Simulation summary

Formula; Symmetry; Case; Method; Result
GdCo2Si2; I4/mmm; -2.4% uniaxial strain parallel to [001]; PBE; "density of states within about 0.2 eV of the Fermi level 0.701 states/eV per atom; spin polarisation near the Fermi level 15.95 %; largest spin moment on one atom 6.793 μB; energy relative to the unstrained cell 4.763 meV/atom; uniaxial stress, positive in tension -4.069 GPa"
LiCaTl2; F-43m; -; TPSS; "density of states within about 0.2 eV of the Fermi level 0.567 states/eV per atom; mean Fermi velocity 6.081 10⁵ m/s"